We ran r2SCAN+rVV10 on Zn2Sn2SbP3 (space group C2) and found that its m<sub>e</sub>* is 0.10 m0.
We ran r2SCAN+rVV10 on FrAgPuS<sub>3</sub> (space group Cmcm) and found that its Ag magnetic moment is -0.05 μB and its Pu magnetic moment is 4.12 μB.
We ran DFT-r2SCAN on Ca<sub>3</sub>Ni<sub>4</sub>Si<sub>4</sub> (space group I-43m) and found that its bulk modulus B<sub>0</sub> is 104 GPa.
We ran r2SCAN+rVV10 on NpGeBr<sub>6</sub> (space group C2/m) and found that its electron effective mass parallel to the layers is 4.9 m0, its electron effective mass for density of states calculations is 9.3 m0, its effective density of states at the conduction band edge at 300 K is 7.1e+20 cm⁻³, its CB1–CB2 separation within the CBM spin channel is 0.05 eV, its hole effective mass m<sub>p</sub>* is 1.1 m0 and its in-plane hole effective mass is 0.79 m0.
When NiPd<sub>6</sub>Ga (space group Cmmm) is calculated with DFT-r2SCAN, the G is 48.4 GPa, the Young's modulus is 132 GPa, the Poisson's coefficient ν is 0.37, the ρ is 11 g/cc, the bulk modulus (K) is 168 GPa and the elastic anisotropy (universal index) is 1.3.
We ran DFT-r2SCAN on TiRhIrCu (space group Pmmm) and found that its ε′(633 nm) is 17 and its imaginary dielectric function ε<sub>2</sub>(633 nm) is 46.
We ran DFT-r2SCAN on bismuth metaphosphate (space group P2<sub>1</sub>/c) and found that its m<sub>h</sub>* at 3° from [10−1] is 1.6 m0, its effective mass of holes at 23° to the bc-plane normal is 1.8 m0 and its m<sub>h</sub>* along b is 10 m0.
When Ba<sub>2</sub>NiPuO<sub>6</sub> (space group Fm-3m) is calculated with r2SCAN+U, the net magnetic moment μ is 0.40 μB per atom.